Calculated properties

compound & symmetry & case & functional & remark & result \\
\hline
La2Pd5Ge2 & P4/mmm, no. 123 & neutral V_La (12-fold site), relative to the pure elements, supercell of 36 atoms & GGA-PBEsol & - & formation energy E_f 4.36 eV \\
OsGa2 & Fddd & neutral Ga vacancy, 36-atom cell, Ga-rich & PET-OMAD-S (machine-learned potential) & - & formation energy E_f 1.53 eV \\
Ti2Rh5Si & Pbam, no. 55 & neutral Rh_Si, relative to the pure elements, supercell of 32 atoms & HSE & doubtful: it includes the strain energy of another functional's geometry & formation energy E_f 3.49 eV \\
In2GaP3 & R3, no. 146 & Si_In (site 2 of 2), 1 in every 16 substituted & DFT-LDA & doubtful: it includes the strain energy of another functional's geometry & energy of substitution 0.69 eV \\